{"compound": "In5BAs6", "space_group": "No. 6", "method": "PBEsol", "remark": "without LO-TO splitting", "top zone-centre optical mode [cm^-1]": 571}
{"compound": "Sn2Na2O5", "space_group": "No. 12", "method": "MACE-MPA-0 (machine-learned potential)", "remark": "without LO-TO splitting", "top zone-centre optical mode [cm^-1]": 750}
{"compound": "MgAg7", "space_group": "No. 69", "method": "PBEsol", "remark": "without LO-TO splitting", "top zone-centre optical mode [cm^-1]": 231}
{"compound": "C8H28F10N4O2Ti2", "space_group": "P21/c", "method": "MACE-MPA-0 (machine-learned potential)", "remark": "not the ground state; doubtful: it relaxed to a cell whose proportions differ from the given one's by over 8%; without LO-TO splitting", "top zone-centre optical mode [cm^-1]": 3607}
{"compound": "YGaIn4N6", "space_group": "No. 143", "method": "GFN1-xTB (tight binding)", "remark": "without LO-TO splitting", "top zone-centre optical mode [cm^-1]": 612}
{"compound": "Cu2Pt4Se3S3", "space_group": "No. 156", "method": "MACE-MPA-0 (machine-learned potential)", "remark": "without LO-TO splitting", "top zone-centre optical mode [cm^-1]": 315}
{"compound": "Sn2GaBa2", "space_group": "No. 36", "method": "PET-MAD-S 1.6 (machine-learned potential)", "remark": "without LO-TO splitting", "top zone-centre optical mode [cm^-1]": 164}
{"compound": "ZrPb2O2Se2", "space_group": "No. 139", "method": "LDA", "remark": "without LO-TO splitting", "top zone-centre optical mode [cm^-1]": 434}
{"compound": "Ga2Mg5Ba", "space_group": "No. 71", "method": "SevenNet-0 (machine-learned potential)", "remark": "without LO-TO splitting", "top zone-centre optical mode [cm^-1]": 220}
{"compound": "GaPdMg", "space_group": "No. 107", "method": "r2SCAN", "remark": "without LO-TO splitting", "top zone-centre optical mode [cm^-1]": 295}
{"compound": "InFe2Ti", "space_group": "No. 123", "method": "rVV10", "remark": "without LO-TO splitting", "top zone-centre optical mode [cm^-1]": 286}
{"compound": "hexagonal USi2", "method": "r2SCAN", "remark": "doubtful: the cell isn't fully relaxed; without LO-TO splitting", "top zone-centre optical mode [cm^-1]": 461}
{"compound": "Al4PtRh3", "space_group": "No. 47", "method": "SevenNet-0 (machine-learned potential)", "remark": "doubtful: it relaxed to a cell whose proportions differ from the given one's by over 8%; without LO-TO splitting", "top zone-centre optical mode [cm^-1]": 318}
{"compound": "Pt2NbW", "space_group": "No. 65", "method": "BLYP", "remark": "without LO-TO splitting", "top zone-centre optical mode [cm^-1]": 180}
{"compound": "Fe3Cr3Ge2", "space_group": "No. 155", "method": "PET-OMat-S (machine-learned potential)", "remark": "without LO-TO splitting", "top zone-centre optical mode [cm^-1]": 290}
{"compound": "CoCu", "space_group": "No. 51", "method": "PBEsol", "remark": "without LO-TO splitting", "top zone-centre optical mode [cm^-1]": 286}
{"compound": "NiLuLiGe", "space_group": "No. 216", "method": "r2SCAN", "remark": "without LO-TO splitting", "top zone-centre optical mode [cm^-1]": 404}
{"compound": "C15 Mo2Zr", "space_group": "No. 227", "method": "PBEsol", "remark": "without LO-TO splitting", "top zone-centre optical mode [cm^-1]": 335}
{"compound": "CuPt6Zr", "space_group": "No. 123", "method": "EAM (force field)", "remark": "without LO-TO splitting", "top zone-centre optical mode [cm^-1]": 199}
{"compound": "RhCa8", "space_group": "No. 225", "method": "PET-OMat-S (machine-learned potential)", "remark": "without LO-TO splitting", "top zone-centre optical mode [cm^-1]": 210}
{"compound": "Hg2Mg2S3Te", "space_group": "P4mm", "method": "PET-OMat-S (machine-learned potential)", "remark": "without LO-TO splitting", "top zone-centre optical mode [cm^-1]": 333}
{"compound": "Ir2FeIn", "space_group": "No. 225", "method": "PET-OMat-S (machine-learned potential)", "remark": "without LO-TO splitting", "top zone-centre optical mode [cm^-1]": 196}
{"compound": "NiCo5Fe6", "space_group": "No. 71", "method": "PBEsol", "remark": "without LO-TO splitting", "top zone-centre optical mode [cm^-1]": 303}
{"compound": "Hf3VNi4", "space_group": "P4/mmm", "method": "LDA", "remark": "doubtful; without LO-TO splitting", "top zone-centre optical mode [cm^-1]": 225}
{"compound": "Cd2MgCaBa2N2As2", "space_group": "No. 8", "method": "PET-MAD-S 1.6 (machine-learned potential)", "remark": "without LO-TO splitting", "top zone-centre optical mode [cm^-1]": 478}
{"compound": "InRh2Mn", "space_group": "No. 123", "system": "+2% biaxial strain in the (001) plane", "method": "r2SCAN", "remark": "doubtful; without LO-TO splitting", "top zone-centre optical mode [cm^-1]": 241}
{"compound": "W2ZrTa3C3", "space_group": "No. 156", "method": "PBEsol", "remark": "without LO-TO splitting", "top zone-centre optical mode [cm^-1]": 674}
{"compound": "Cu3Ti", "space_group": "No. 225", "method": "EAM (force field)", "remark": "without LO-TO splitting", "top zone-centre optical mode [cm^-1]": 263}
{"compound": "Sn2Zn4SSe5", "space_group": "Cm", "method": "PET-MAD-S 1.6 (machine-learned potential)", "remark": "without LO-TO splitting", "top zone-centre optical mode [cm^-1]": 314}
{"compound": "AgTa2", "space_group": "No. 69", "method": "PET-OMAD-S (machine-learned potential)", "remark": "without LO-TO splitting", "top zone-centre optical mode [cm^-1]": 163}
{"compound": "MnMgTeO6", "space_group": "No. 149", "method": "PET-OMat-S (machine-learned potential)", "remark": "not the ground state; without LO-TO splitting", "top zone-centre optical mode [cm^-1]": 658}
{"compound": "Pt3CaSi2", "space_group": "No. 191", "method": "BLYP", "remark": "without LO-TO splitting", "top zone-centre optical mode [cm^-1]": 330}